formula & system & theory & remark & result \\
\hline
V_O + N near the interface of a-HfO2 on a-SiO2 & 2.7 Å into the a-HfO2 from interface 1 & TASK & one site in one model; the glass itself may hold the carrier; the defect moves or rebonds away from this site; includes a wider rearrangement of the stack; the same calculation in HSE06 missed its lab check & Fermi level above the amorphous HfO2 VBM at which charge states +4 and +3 have equal formation energy 0.57 eV \\
the reactant complex of the gas-phase reaction Ru(C2H5)Cp(CO)2 + SiF(OH)(OSiH3)2 → Ru(OSiF(OSiH3)2)Cp(CO)2 + C2H6 & singlet; second reactant: a molecular model of a silanol beside a fluoride; surface modeled: silica & ωB97M-V//ωB97X-D3(BJ) & not checked against measurements & 298 K enthalpy referenced to the isolated reactants -25.8 kJ mol⁻¹ \\